DFT results

NiGe2 (Fm-3m) was studied in HSE06, where its density of electronic states g(E) within roughly 0.4 eV on either side of the Fermi level equals 0.296 states/eV per atom, its shear modulus (VRH average) equals 35.98 GPa, its modulus of elasticity (Hill average) equals 98.21 GPa, its elastic stiffness constant C11 equals 164.2 GPa, its elastic stiffness constant C12 equals 99.16 GPa and its elastic stiffness constant C44 equals 38.52 GPa.
Within HSE06, SnTe2 (P63mc) is found to have a density of electronic states g(E) within roughly 0.4 eV on either side of the Fermi level of 0.351 states/eV per atom.
Within GGA-PBEsol, BaPbTi2S6 (P4/mmm) (superlattice with 2/2 periodicity) is found to have a density of electronic states g(E) within roughly 0.4 eV on either side of the Fermi level of 0.275 states/eV per atom.
Within r²SCAN, WRh2Cu (I4/mmm) is found to have a density of electronic states g(E) within roughly 0.4 eV on either side of the Fermi level of 0.448 states/eV per atom.
Within LDA, Nb2Fe (I4/mmm) is found to have a density of electronic states g(E) within roughly 0.4 eV on either side of the Fermi level of 1.015 states/eV per atom, a spin polarisation near the Fermi level of 14.45 %, a largest local spin magnetic moment μ_spin of 0.692 μB, a magneto-crystalline anisotropy energy per atom (positive values indicate an easy axis) of -0.009 meV atom⁻¹, a magnetocrystalline anisotropy energy density (positive for an easy axis) of -0.100 MJ/m³ and a local orbital moment on the most magnetic species of 0.024 μB.
Within mTASK, NbWIr6 (P-3m1) (2 + 2 superlattice) is found to have a density of electronic states g(E) within roughly 0.4 eV on either side of the Fermi level of 0.439 states/eV per atom.
Within r²SCAN, Cr2HfZrTa2C6 (Pmn21) (superlattice with 2/2 periodicity) (remark: not the ground state) is found to have a density of electronic states g(E) within roughly 0.4 eV on either side of the Fermi level of 0.270 states/eV per atom, a spin polarisation near the Fermi level of 38.51 % and a largest local spin magnetic moment μ_spin of 2.482 μB.
Pd4NiCu3 (P4/mmm) was studied in GGA-PBEsol, where its density of electronic states g(E) within roughly 0.4 eV on either side of the Fermi level equals 1.006 states/eV per atom, its spin polarisation near the Fermi level equals -31.85 %, its largest local spin magnetic moment μ_spin equals 0.853 μB, its magneto-crystalline anisotropy energy per atom (positive values indicate an easy axis) equals -0.021 meV atom⁻¹, its magnetocrystalline anisotropy energy density (positive for an easy axis) equals -0.264 MJ/m³ and its local orbital moment on the most magnetic species equals 0.097 μB.
ScPtPdCd (I-4m2) was studied in GGA-PBEsol, where its density of electronic states g(E) within roughly 0.4 eV on either side of the Fermi level equals 0.439 states/eV per atom.
WC-type MoN (P-6m2) was studied in GGA-PBEsol, where its density of electronic states g(E) within roughly 0.4 eV on either side of the Fermi level equals 0.539 states/eV per atom.
MoAs2 (C2/m) was studied in r²SCAN, where its density of electronic states g(E) within roughly 0.4 eV on either side of the Fermi level equals 0.362 states/eV per atom.
Within GGA-PBEsol, HfNi4Hg (F-43m) is found to have a density of electronic states g(E) within roughly 0.4 eV on either side of the Fermi level of 0.722 states/eV per atom.
Within LDA, MoW (P4/nmm) (2 + 2 superlattice) is found to have a density of electronic states g(E) within roughly 0.4 eV on either side of the Fermi level of 0.603 states/eV per atom.
Ca2Pd4SnGeSi2 (P4mm) (superlattice with 1/1 periodicity) was studied in HISS, where its density of electronic states g(E) within roughly 0.4 eV on either side of the Fermi level equals 0.368 states/eV per atom.
Within HSE06, Lu (P63/mmc) is found to have a density of electronic states g(E) within roughly 0.4 eV on either side of the Fermi level of 1.350 states/eV per atom.
AgBi (Pmma) was studied in GGA-PBEsol, where its density of electronic states g(E) within roughly 0.4 eV on either side of the Fermi level equals 0.390 states/eV per atom.